{"compound": "monoclinic PtNi3Ge2Si2", "space_group": "No. 6", "system": "copper substitutional on nickel (site 6 of 6), 16.7% Cu", "method": "DFT (PBE)", "average DOS within approximately ±0.4 eV of the Fermi level [states/eV per atom]": 0.350}
{"compound": "orthorhombic titanium oxybromide", "space_group": "No. 59", "method": "WC", "average DOS within approximately ±0.4 eV of the Fermi level [states/eV per atom]": 0.534}
{"compound": "Ge2Sn", "space_group": "P3m1", "method": "AM05", "remark": "doubtful", "average DOS within approximately ±0.4 eV of the Fermi level [states/eV per atom]": 0.084}
{"compound": "Ta3Nb4VN8", "space_group": "Cm", "system": "neutral V-on-Nb antisite (site 4 of 4), 32-atom cell", "method": "DFT (r2SCAN)", "average DOS within approximately ±0.4 eV of the Fermi level [states/eV per atom]": 0.101}
{"compound": "trigonal ordered Sn0.5Ge0.5", "space_group": "No. 164", "system": "antimony substitutional on germanium, 1 in 18", "method": "r2SCAN+SOC", "average DOS within approximately ±0.4 eV of the Fermi level [states/eV per atom]": 0.211}
{"compound": "orthorhombic ordered Zr0.5Ti0.5Si2", "space_group": "No. 38", "system": "molybdenum substitutional on titanium, 1 in 5", "method": "DFT (r2SCAN)", "average DOS within approximately ±0.4 eV of the Fermi level [states/eV per atom]": 0.310}
{"compound": "orthorhombic HfZr3Au6In6", "space_group": "No. 42", "system": "neutral interstitial zirconium, 32-atom cell", "method": "revPBE", "average DOS within approximately ±0.4 eV of the Fermi level [states/eV per atom]": 0.577}
{"compound": "monoclinic TaSnSe4", "space_group": "No. 10", "system": "neutral interstitial tin, 24-atom cell", "method": "DFT (LDA)", "average DOS within approximately ±0.4 eV of the Fermi level [states/eV per atom]": 0.338}
{"compound": "trigonal HfZrTiN3", "space_group": "No. 156", "method": "WC", "average DOS within approximately ±0.4 eV of the Fermi level [states/eV per atom]": 0.345}
{"compound": "cubic Zr4H7O", "space_group": "No. 215", "system": "scandium substitutional on zirconium, 1 in 8", "method": "DFT (PBE)", "remark": "doubtful", "average DOS within approximately ±0.4 eV of the Fermi level [states/eV per atom]": 0.219}
{"compound": "trigonal NbWCrN3", "space_group": "No. 156", "method": "DFT (r2SCAN)", "average DOS within approximately ±0.4 eV of the Fermi level [states/eV per atom]": 0.533}
{"compound": "trigonal titanium disulfide", "space_group": "No. 164", "system": "neutral vacant titanium site, 27-atom cell", "method": "PBE+D3(BJ)", "average DOS within approximately ±0.4 eV of the Fermi level [states/eV per atom]": 0.365}
{"compound": "monoclinic Zr3Ta4C7", "space_group": "No. 12", "system": "phosphorus substitutional on carbon (next to 6 Ta), 7.14% P", "method": "DFT (PBEsol)", "average DOS within approximately ±0.4 eV of the Fermi level [states/eV per atom]": 0.294}
{"compound": "monoclinic CoNi3HfZrSi4", "space_group": "No. 3", "method": "DFT (PBEsol)", "average DOS within approximately ±0.4 eV of the Fermi level [states/eV per atom]": 0.582, "spin polarization near the Fermi level [%]": -0.98, "maximum local spin moment [μ_B]": 0.508, "enthalpy of mixing ΔH_mix from the Cmmm end members Co4HfZrSi4 and Ni4HfZrSi4 [meV atom⁻¹]": 10.32}
{"compound": "tetragonal CoAgAl2", "space_group": "No. 123", "system": "germanium substitutional on aluminum, under -2.4% of biaxial strain in the (001) plane (on the ordered crystal's own axes), 25% Ge", "method": "TPSS", "average DOS within approximately ±0.4 eV of the Fermi level [states/eV per atom]": 0.404, "spin polarization near the Fermi level [%]": 3.69, "net spin magnetization integrated over the cell [μ_B]": 1.235, "maximum local spin moment [μ_B]": 0.593}
{"compound": "orthorhombic ordered Hf0.75Ti0.25", "space_group": "No. 44", "method": "DFT (PBEsol)", "average DOS within approximately ±0.4 eV of the Fermi level [states/eV per atom]": 1.026, "Drude plasma energy ħω_p averaged over directions [eV]": 3.903, "mean ρ0 × λ over crystal directions [10⁻¹⁶ Ω m²]": 13.54, "ΔE_mix vs. P63/mmc Hf and P63/mmc Ti [meV atom⁻¹]": 29.35}
{"compound": "C15 LaRu2", "space_group": "No. 227", "system": "neutral ruthenium antisite on the lanthanum site, 24-atom cell", "method": "DFT (LDA)", "average DOS within approximately ±0.4 eV of the Fermi level [states/eV per atom]": 1.399}
{"compound": "tetragonal CoNiSi4", "space_group": "No. 123", "system": "germanium substitutional on silicon, 25% Ge", "method": "AM05", "average DOS within approximately ±0.4 eV of the Fermi level [states/eV per atom]": 0.208}
{"compound": "ZrTaIr2Si2", "space_group": "Pmn21", "system": "neutral Si-on-Ir antisite (site 2 of 2), 24-atom cell", "method": "DFT (PBEsol)", "average DOS within approximately ±0.4 eV of the Fermi level [states/eV per atom]": 0.422}
{"compound": "trigonal SnPt3S2Se6", "space_group": "No. 156", "system": "neutral vacant sulfur site (next to 3 Sn), 36-atom cell", "method": "r2SCAN+D3(BJ)", "average DOS within approximately ±0.4 eV of the Fermi level [states/eV per atom]": 0.106}
{"compound": "tetragonal ZrCuSi2", "space_group": "No. 129", "system": "neutral interstitial boron atom, under -1% of biaxial strain in the (001) plane (on the ordered crystal's own axes), 32-atom cell", "method": "DFT (r2SCAN)", "average DOS within approximately ±0.4 eV of the Fermi level [states/eV per atom]": 0.225}
{"compound": "tetragonal ThNi2P2", "space_group": "No. 129", "system": "barium substitutional on thorium, 25% Ba", "method": "r2SCAN+rVV10", "average DOS within approximately ±0.4 eV of the Fermi level [states/eV per atom]": 0.377}
{"compound": "trigonal ZrTa5C6", "space_group": "No. 164", "method": "optB88-vdW", "average DOS within approximately ±0.4 eV of the Fermi level [states/eV per atom]": 0.298}
{"compound": "ZrTa6C7", "space_group": "C2/m", "method": "DFT (PBE)", "average DOS within approximately ±0.4 eV of the Fermi level [states/eV per atom]": 0.306}
{"compound": "rhombohedral IrCo6", "space_group": "No. 148", "method": "WC", "average DOS within approximately ±0.4 eV of the Fermi level [states/eV per atom]": 1.434, "spin polarization near the Fermi level [%]": -25.10, "maximum local spin moment [μ_B]": 1.520}
{"compound": "tetragonal TaRuCo2", "space_group": "No. 123", "system": "palladium substitutional on ruthenium, 12.5% Pd", "method": "DFT (PBEsol)", "average DOS within approximately ±0.4 eV of the Fermi level [states/eV per atom]": 1.070}
{"compound": "Hf5Zr2N7", "space_group": "R-3m", "method": "DFT (r2SCAN)", "average DOS within approximately ±0.4 eV of the Fermi level [states/eV per atom]": 0.302}
{"compound": "monoclinic ordered WGe0.5Si1.5", "space_group": "No. 10", "system": "neutral silicon antisite on the germanium site, 24-atom cell", "method": "WC", "average DOS within approximately ±0.4 eV of the Fermi level [states/eV per atom]": 0.151}
{"compound": "monoclinic TaW5Mo2", "space_group": "No. 6", "system": "neutral vacant tungsten site (next to 1 Mo, 1 Ta and 6 W), 32-atom cell", "method": "DFT (PBE)", "average DOS within approximately ±0.4 eV of the Fermi level [states/eV per atom]": 0.537}
{"compound": "tetragonal TiTaRu2", "space_group": "No. 123", "method": "DFT (PBEsol)", "remark": "doubtful", "average DOS within approximately ±0.4 eV of the Fermi level [states/eV per atom]": 0.730}
{"compound": "tetragonal ThSiS", "space_group": "No. 139", "system": "neutral vacant thorium site, 30-atom cell", "method": "DFT (PBEsol)", "average DOS within approximately ±0.4 eV of the Fermi level [states/eV per atom]": 0.334}
{"compound": "HfTa2C3", "space_group": "I4/mmm", "system": "Mo substituting for Hf, 1 in 5", "method": "WC", "average DOS within approximately ±0.4 eV of the Fermi level [states/eV per atom]": 0.306}